crystal  space group  case  method  remark  result
Ga$_{2}$Al$_{3}$P$_{2}$Bi$_{3}$  R3m  -  PET-MAD-S 1.6 (machine-learned potential)  -  lowest Γ-point phonon frequency excluding acoustic modes (imaginary reported as negative) 29.42 cm⁻¹; direction-averaged lattice contribution to the thermal conductivity at room temperature 12.07 W m⁻¹ K⁻¹; basal-plane (⊥ c) lattice thermal conductivity at room temperature 13.95 W m⁻¹ K⁻¹; lattice contribution to the c-axis thermal conductivity at room temperature 8.320 W m⁻¹ K⁻¹; mean phonon thermal conductivity κ$_{ph}$ at room temperature, excluding phonon-isotope scattering 12.12 W m⁻¹ K⁻¹
Sr$_{2}$Si$_{2}$AsP$_{3}$  C2  -  HLE16  -  hole effective mass (harmonic mean over directions) 0.498 m_0
Au7Ge  Fm-3m  -  MACE-MPA-0 (machine-learned potential)  without LO-TO splitting  highest optical phonon frequency at Γ 129 cm⁻¹
MoO8TiY2  I-4  -  HSE06  -  average volume per atom 12.1 Å³/atom
half-Heusler MgPtSn  -  -  HSE12  -  calculated E$_{gap}$ 0.00 eV
barium hafnium platinum oxide (Ba$_{2}$HfPtO$_{6}$)  Fm$\bar{3}$m  -  LDA  -  K$_{0}$ 198 GPa
intermetallic MoIr  P4/mmm  -  vdW-DF3-opt1  -  lowest Γ-point phonon frequency excluding acoustic modes (imaginary reported as negative) 138.2 cm⁻¹
intermetallic TaZr$_{2}$  I4/mmm  -  vdW-DF2  doubtful  mean magnitude of the group velocity on the Fermi surface 2.556 10⁵ m/s
strontium zinc magnesium silicide (Sr$_{3}$ZnMg$_{3}$Si$_{2}$)  P$\bar{6}$2m  -  PBEsol  -  lowest Γ-point phonon frequency excluding acoustic modes (imaginary reported as negative) 96.14 cm⁻¹; basal-plane resistivity due to electron-phonon scattering at room temperature 81.10 μΩ-cm; phonon-induced electrical resistivity in the c direction at room temperature 44.58 μΩ-cm; electron-phonon interaction constant lambda 0.410; electronic mean free path at room temperature 5.007 nm
hafnium silicide (Hf$_{3}$Si$_{5}$)  P$\bar{6}$2m  -  LDA  -  average volume per atom 15.7 Å³/atom
yttrium ruthenium telluride (Y$_{2}$RuTe)  R$\bar{3}$m  -  r2SCAN  -  average volume per atom 26.2 Å³/atom
CsH$_{2}$N  P2$_{1}$/m  -  HSEsol  -  calculated direct gap E$_{g}$,dir 3.202 eV
delta-AuSn  P63/mmc  +2% uniaxial strain along [1-100]  HISS  -  density of electronic states g(E) within roughly 0.2 eV on either side of the Fermi level 0.302 states/eV per atom; mean magnitude of the group velocity on the Fermi surface 11.97 10⁵ m/s; total energy per atom referenced to zero strain 0.149 meV atom⁻¹; σ$_{uniaxial}$ (tensile > 0) 0.594 GPa
NbAs2  C2/m  +1.5% biaxial strain in the (001) plane  optPBE-vdW  -  total energy per atom referenced to zero strain 6.346 meV atom⁻¹; mean in-plane stress σ$_{∥}$ (positive = tensile) 3.607 GPa
La2ScSn2  Immm  -  PET-OMAD-S (machine-learned potential)  -  average volume per atom 29.4 Å³/atom
HfCuSiP  P4/nmm  -  HISS+SOC  -  calculated E$_{gap}$ 0.00 eV
intermetallic Sc$_{2}$Ru$_{3}$Ir  R$\bar{3}$m  lattice fixed to that of Sc$_{2}$Fe$_{3}$Ir  PBEsol  without LO-TO splitting  highest optical phonon frequency at Γ 396 cm⁻¹
B$_{2}$PAs  P$\bar{4}$m2  under biaxial strain of +0.75% in the (100) plane  HSE06  -  calculated E$_{gap}$ 1.73 eV
cesium cadmium arsenide (CsCd$_{4}$As$_{3}$)  P4/mmm  -  PBE0  -  calculated E$_{gap}$ 1.31 eV
intermetallic MgHfIrAl  F$\bar{4}$3m  -  PBEsol  -  stiffness matrix element C44 113.1 GPa; Poisson's ratio (Hill) 0.310; longitudinal sound velocity v$_{l}$ (polycrystalline) 4.781 km/s; polycrystalline shear wave velocity 2.510 km/s; elastic Debye temperature θ$_{D}$ 331.1 K
InGa$_{5}$P$_{5}$Sb  P3m1  lattice fixed to that of InGa$_{5}$As$_{5}$Sb  PET-OMat-S (machine-learned potential)  -  lowest Γ-point phonon frequency excluding acoustic modes (imaginary reported as negative) 21.19 cm⁻¹
intermetallic WRuCu$_{2}$  I4/mmm  -  PBEsol  -  ρ$_{0λ}$ averaged over transport directions 8.893 10⁻¹⁶ Ω m²; (ρλ)_ab 6.933 10⁻¹⁶ Ω m²; ρ$_{0λ}$ along c 20.46 10⁻¹⁶ Ω m²; Poisson's ratio (Hill) 0.362; longitudinal sound velocity v$_{l}$ (polycrystalline) 5.174 km/s; polycrystalline shear wave velocity 2.404 km/s
Al$_{4}$BP$_{5}$  R3m  -  PBEsol  -  average volume per atom 18.7 Å³/atom
strontium lead selenide (SrPb$_{3}$Se$_{4}$)  Cmmm  -  PBEsol  without LO-TO splitting  highest optical phonon frequency at Γ 148 cm⁻¹